Simulation summary

harmonic transition-state theory on RPBE//rev-vdW-DF2 predicts that the conversion of adsorbed CHC(CF3)O and adsorbed oxygen into adsorbed CC(CF3)O and adsorbed OH on Ru(0001) has a log10(kf/s⁻¹) at 200 °C, per site at unit coverages of -2.3, a log10(kf/s⁻¹) at 300 °C, per site at unit coverages of 0.5, a log10(kf/s⁻¹) at 400 °C, per site at unit coverages of 2.4 and a log10 of the site-normalized backward rate constant in s⁻¹ at unit coverages, 300 °C of 4.8.